DFT results

Crystal, Symmetry, System, Theory, Ionization energy [eV]
chalcopyrite LiInTe2, I-42d, (110) surface, DFT-r2SCAN, 5.85